First-principles data

[LC-ωPBE-D3(BJ)/SMD//B3LYP-D4] H₃O⁺-assisted hydrolysis of Al(OH)₂(H₂O)–PH₂ (a cluster mimicking AlP) at the Al–P bond in water, 3 additional explicit water molecules, 1 M etchant, hydrolysis (remark: this method missed its lab check; the metal has fewer neighbors than in many solids, so may react far more easily than its film; the metal may hold too few waters; ωB97M-V's barriers on metals are below measured ones): Gibbs energy barrier at 25 °C (largest rise from the reactants or any minimum reached first) = 30.8 kJ/mol, log10 of the Eyring rate per bond in s⁻¹ (25 °C, 1 mol/L of etchant) = 7.4
[LC-ωPBE-D3(BJ)/SMD//B3LYP-D4] oxidation of the Si-H bond of Si(OSiH₃)(SiH₃)₂-H by H₂O₂ in aqueous HF-containing solution, Si(OSiH₃)(SiH₃)₂-H modelling native SiOx on Si, extra explicit H2O: 3, etchant: 1 M and preassociated, oxidation: multistep (remark: this method missed its lab check): Gibbs energy barrier at 25 °C (largest rise from the reactants or any minimum reached first) = 127.8 kJ/mol, log10 of the Eyring rate per bond in s⁻¹ (25 °C, 1 mol/L of preassociated etchant) = -9.6
[PBE0-D3(BJ)/SMD//B3LYP-D4] cleavage of Ge-O in Ge(OH)₃-OGe(OH)₃ by HOOC-COOH in water, Ge(OH)₃-OGe(OH)₃ being a cluster model of GeO₂, 3 extra explicit H2O, [etchant] = 1 M, associative alternative to the lowest pathway found (remark: this method missed its lab check): Gibbs energy barrier at 25 °C (largest rise from the reactants or any minimum reached first) = 49.3 kJ/mol
[ωB97M-V/C-PCM//B3LYP-D4] Si–O cleavage reaction Si(CH₃)₂(OH)–OSiH₃ + HF + HCl in water (cluster model of low-k OSG), 3 additional explicit water molecules, 1 M preassociated etchant, associative pathway (remark: this method missed its lab check): Gibbs energy barrier at 25 °C (largest rise from the reactants or any minimum reached first) = 65.2 kJ/mol, log10 of the Eyring rate per bond in s⁻¹ (25 °C, 1 mol/L of preassociated etchant) = 1.4
[r²SCAN-D4/SMD//B3LYP-D4] the aqueous cleavage of the Si-N bond of Si(NH2)(OH)2-NH2 (a cluster model of silicon nitride) by two HF, 3 further explicit waters, etchant at 1 mol/L, its parts already together, an alternative to the lowest path found, associative path (remark: this method missed its lab check; ωB97M-V's Si-N barriers are far below those from measured etch rates): Gibbs energy barrier at 25 °C (largest rise from the reactants or any minimum reached first) = 43.7 kJ/mol
[ωB97M-V/SMD//B3LYP-D4] aqueous cleavage of the Si-O bond of a Si(OH)-O corner of the Si₄O₆ cage, with H on the other corners (cluster model of SiO₂), by H₃PO₄, 3 additional explicit H₂O, etchant at 1 mol L⁻¹, associative reaction path (remark: this method missed its lab check): Gibbs energy barrier at 25 °C (largest rise from the reactants or any minimum reached first) = 58.3 kJ/mol, log10 of the Eyring rate per bond in s⁻¹ (25 °C, 1 mol/L of etchant) = 2.6, log10 of the second-order Eyring rate constant per bond in L mol⁻¹ s⁻¹ (25 °C, dilute limit) = 2.6
[PBE0-D3(BJ)/SMD//B3LYP-D4] aqueous-phase scission of the hafnium–oxygen bond in Hf(OH)₃-OHf(OH)₃ (a molecular model for HfO₂) by HF, 1 M etchant, 2 extra explicit solvent waters, competing path to the lowest found, bond from metal to incoming group forms first (remark: this method missed its lab check; the metal has fewer neighbors than in many solids, so may react far more easily than its film; the metal may hold too few waters; ωB97M-V's barriers on metals are below measured ones; forms with a further bridge, which can be much lower, were left out): Gibbs energy barrier at 25 °C (largest rise from the reactants or any minimum reached first) = 44.3 kJ/mol
[PBE0-D3(BJ)/SMD//B3LYP-D4] aqueous-phase Si–H bond scission in SiH₃-H by water (aided by H₃PO₄), 3 additional explicit water molecules, 1 M etchant, direct pathway without adduct formation (remark: this method missed its lab check): Gibbs energy barrier at 25 °C (largest rise from the reactants or any minimum reached first) = 116.7 kJ/mol, log10 of the Eyring rate per bond in s⁻¹ (25 °C, 1 mol/L of etchant) = -7.7